First-principles data

crystal & space group & system & theory & result \\
\hline
Pb$_{2}$CrSe$_{2}$Te & P3m1 & - & PBEsol & DOS within ~0.2 eV of E$_{F}$ 0.322 states/eV per atom; near-E$_{F}$ spin polarization 4.18 %; highest spin moment of any atom 3.100 Bohr magnetons \\
FeNiGe2 & Pmc21 & -2.25% biaxial strain in the (001) plane, other dimensions held & PBE & DOS within ~0.2 eV of E$_{F}$ 0.713 states/eV per atom; near-E$_{F}$ spin polarization -48.13 %; highest spin moment of any atom 0.975 Bohr magnetons; strain-induced change in total energy 12.79 meV per atom; ⟨σ$_{∥}$⟩ (tension positive) -7.077 GPa \\